Computed values

diamond cubic silicon, point defect Nb_i, charge 0, spin 1/2, about C3v symmetry, nucleus: Si with 4 Si at 2.31 to 2.35 Å, 4.84 Å from the atom with the most spin
functional: HSE06
remark: sensitive to the k-mesh; the isotropic part lacks core polarization
weakest principal silicon-29 hyperfine coupling: -48.3 MHz
²⁹Si A-tensor principal component of second-largest magnitude: -48.3 MHz
²⁹Si principal hyperfine coupling constant of largest magnitude: -62.5 MHz